Simulation summary

crystal, symmetry, system, method, remark, result
gaseous HfCp(NH2)3, -, name: triamido(cyclopentadienyl)hafnium, binary-encounter-Bethe (BEB) theory on Hartree-Fock orbitals with an ωB97M-V threshold, not checked against measurements; Hartree-Fock's electronic state may differ from DFT's, "electron-impact ionization rate constant (Maxwellian EEDF, T_e = 2 eV) 8.4e-16 m³/s; electron-impact ionization rate constant (Maxwellian EEDF, T_e = 3 eV) 5.8e-15 m³/s; electron-impact ionization rate constant (Maxwellian EEDF, T_e = 5 eV) 3.3e-14 m³/s; electron-impact ionization rate constant (Maxwellian EEDF, T_e = 10 eV) 1.6e-13 m³/s"
"Al-doped ZnO (P63mc, 6.25% of Zn sites substituted, 2.6×10²¹ cm⁻³)", -, "periodic dopants in the neutral charge state, lattice vectors of the r2SCAN-relaxed undoped host, spin-orbit effects omitted", HSE06 on r2SCAN geometries, this method missed its lab check, "optical effective mass along the c axis (undoped host, rigid bands, same electron concentration) 0.538 mₑ; Drude effective mass transverse to the c axis of the dopant-free host with the same number of electrons in rigid bands 0.557 mₑ"
"In-Ga-Zn oxide (amorphous, 2:2:1 metal atomic ratio)", -, "In atom (bonded to 4 O at 2.03 to 2.08 Å), quenched, defect-free, sample ID 6", HSE06 on r2SCAN geometries, "such values missed their lab check, which had only other elements; a learned potential made the glass", C_Q(¹¹⁵In) -240 MHz
cubic C, Fd3̄m, "Cr on a lattice site, charge q = 0, 2S = 2", PBEsol (partly with r2SCAN force constants) + T-matrix, "not checked against measurements; leaves out scattering by the defect's spin or reorientation; from a small supercell, whose images affect the defect strongly", resonant frequency of phonon–defect scattering 6.8 THz